Calculated properties

[r2SCAN molecular dynamics] Si0.5Ge0.5(100)-(2×1):H surface (initially one H per dimer atom) with HCl added at a coverage of 4.9 nm⁻², recoil ejection of Cl from the surface, kick along the outward normal to the Cl atom, which has 1 Cl-Si bond to the surface and is outermost, 1.22 nm² cell at 0 K, one trajectory after a recoil of 4.294 eV, the departing fragment being the kicked atoms with any ligands that hung on them, less any that have broken away: rise of the departing fragment (at 10.64 fs) = 0.50 Å, rise of the departing fragment (at 23.37 fs) = 1.02 Å, rise of the departing fragment (at 38.77 fs) = 1.51 Å, rise of the departing fragment (at 80.57 fs) = 2.01 Å, rise of the departing fragment (at 131.17 fs) = 2.50 Å
[r2SCAN molecular dynamics] Si(110), with one H on each top Si atom, then modified (added HCl: 2.4 per nm²), recoil ejection of SiHCl2 from the surface, kick along the outward normal to the group SiHCl2 as a whole, which has 1 Si-Si bond to the surface and whose Si lies 1.19 Å below the highest atom, 1.25 nm² cell at 0 K, one trajectory after a recoil of 6.352 eV, the departing fragment being the kicked atoms with any ligands that hung on them, less any that have broken away: rise of the departing fragment (at 16.19 fs) = 0.55 Å, rise of the departing fragment (at 31.59 fs) = 1.04 Å, rise of the departing fragment (at 49.19 fs) = 1.53 Å, rise of the departing fragment (at 68.99 fs) = 2.01 Å, rise of the departing fragment (at 93.19 fs) = 2.54 Å, rise of the departing fragment (at 117.39 fs) = 3.03 Å
[r2SCAN molecular dynamics] initially clean amorphous HfO2 in which O is replaced by 2 F, 2.5 per square nanometre, recoil ejection of HfF from the surface, single-trajectory MD, 17.18 eV recoil of the whole HfF group along the outward surface normal, 2 Hf-O and 2 Hf-F bonds to the surface, Hf 1.83 Å below the highest atom, 1.19 nm² cell, 0 K, departing fragment including ligands taken along by the kicked atoms and excluding any that broke off (remark: a learned potential made the glass): rise of the departing fragment (at 14.13 fs) = 0.57 Å, rise of the departing fragment (at 28.4 fs) = 1.07 Å, rise of the departing fragment (at 44.56 fs) = 1.54 Å, rise of the departing fragment (at 66.74 fs) = 2.02 Å, rise of the departing fragment (at 92.2 fs) = 2.51 Å, rise of the departing fragment (at 120.94 fs) = 3.05 Å
[r2SCAN molecular dynamics] H-modified Al(111) (14.5 H nm⁻² added to the bare surface), recoil ejection of AlH from the surface, outward-normal kick to AlH (3× Al-H surface bonds, Al at −1.58 Å relative to the highest atom), 0.83 nm² cell area, 0 K, one trajectory, 4.146 eV recoil, fragment comprising the kicked atoms and ligands that remained bound to them, less any that dissociated: rise of the departing fragment (at 9.99 fs) = 0.52 Å, rise of the departing fragment (at 22.38 fs) = 1.05 Å, rise of the departing fragment (at 36.94 fs) = 1.53 Å, rise of the departing fragment (at 52.04 fs) = 2.02 Å, rise of the departing fragment (at 69.55 fs) = 2.53 Å, rise of the departing fragment (at 92.38 fs) = 3.00 Å
[r2SCAN molecular dynamics] initially bare α-Al2O3(0001), then modified (O replaced by 2 F: 7.3 per nm²), recoil ejection of AlF from the surface, kick along the outward normal to the group AlF as a whole with ligands that it shared with its neighbours, which has 2 Al-O, 3 Al-F and 1 F-Al bonds to the surface and whose Al lies 1.30 Å below the highest atom, 1.37 nm² cell at 0 K, one trajectory after a recoil of 8.921 eV, the departing fragment being the kicked atoms with any ligands that hung on them, less any that have broken away (remark: may be off, as the trajectory didn't conserve energy well): rise of the departing fragment (at 119.73 fs) = 3.53 Å, rise of the departing fragment (at 210.29 fs) = 4.00 Å
[r2SCAN molecular dynamics] (0001) face of α-quartz SiO2, 9.7 geminal silanols per nm², modified by replacing OH with F (6.3 per nm²), recoil ejection of SiF2 from the surface, outward-normal kick to SiF2 (2× Si-O surface bonds, Si at −1.28 Å relative to the highest atom), 1.44 nm² cell area, 0 K, one trajectory, 17.77 eV recoil, fragment comprising the kicked atoms and ligands that remained bound to them, less any that dissociated (remark: may be off, as the trajectory didn't conserve energy well): rise of the departing fragment (at 278.23 fs) = 3.51 Å, rise of the departing fragment (at 344.23 fs) = 4.01 Å
[r2SCAN molecular dynamics] bare p(2×2) buckled-dimer (100) surface of germanium modified by adding 18.8 oxygen atoms per square nanometer, recoil ejection of GeO from the surface, kick along the outward normal to the group GeO as a whole with ligands that it shared with its neighbours, which has 3 Ge-O and 1 O-Ge bonds to the surface and whose Ge lies 1.11 Å below the highest atom, 1.28 nm² cell at 0 K, one trajectory after a recoil of 18.21 eV, the departing fragment being the kicked atoms with any ligands that hung on them, less any that have broken away: rise of the departing fragment (at 8.5 fs) = 0.52 Å, rise of the departing fragment (at 17.42 fs) = 1.03 Å, rise of the departing fragment (at 27.17 fs) = 1.52 Å, rise of the departing fragment (at 38.78 fs) = 2.02 Å, rise of the departing fragment (at 52.98 fs) = 2.51 Å, rise of the departing fragment (at 73.33 fs) = 3.01 Å